First-principles data

formula; space group; functional; result
Bi2In2ScAs; P-6m2; r²SCAN+D3(BJ); energy of formation -0.28 eV per atom
Ga2ZnAs2; Cmmm; PET-OMat-S (machine-learned potential); lowest optical phonon at the zone centre (negative if imaginary) -38.61 cm⁻¹